{"compound": "ZnPbAs2", "space_group": "I-42d, #122", "system": "with the lattice vectors of ZnGeAs2", "method": "DFT (r2SCAN)", "mean distance to the closest neighbouring atom [Å]": 2.387, "Pb-site bond length averaged over the 4 nearest neighbours [Å]": 2.586}
{"compound": "MoRh5", "space_group": "P-62m", "system": "on the lattice of MoPd5", "method": "DFT (r2SCAN)", "mean distance to the closest neighbouring atom [Å]": 2.743, "Rh-site bond length averaged over the 12 nearest neighbours [Å]": 2.758}
{"compound": "InAlTe3", "space_group": "P21/m, #11", "system": "sheared by +1.2% between the [010] and [001] axes", "method": "HSE06+D3", "mean distance to the closest neighbouring atom [Å]": 2.687, "smallest first-neighbour distance of aluminum [Å]": 2.542, "maximum first-shell bond length around aluminum [Å]": 2.677}
{"compound": "AgCuAl2Te4", "space_group": "I-4, #82", "system": "+3% (100) biaxial strain, out-of-plane dimension fixed", "method": "DFT (r2SCAN)", "mean distance to the closest neighbouring atom [Å]": 2.687, "smallest first-neighbour distance of tellurium [Å]": 2.657, "maximum first-shell bond length around tellurium [Å]": 2.831}